Crystal	Case	Functional	Remark	Calculated mean energy of the majority-spin Ga s level in the gap (above the valence band edge) [eV]	Calculated bottom of the majority-spin Ga s level in the gap (above the valence band edge) [eV]	Calculated top of the majority-spin Ga s level in the gap (above the valence band edge) [eV]	Filling of the majority-spin Ga s level in the gap [%]	Share on Ga of the majority-spin Ga s level in the gap [%]
Ga-doped cubic ZnS (F-43m) with 6.25% of the Zn sites substituted (1.6×10²¹ cm⁻³)	periodic neutral impurities, r2SCAN lattice of the undoped host, spin-orbit coupling neglected	HSE06 on r2SCAN geometries	not checked against measurements	2.87	2.77	2.90	100	40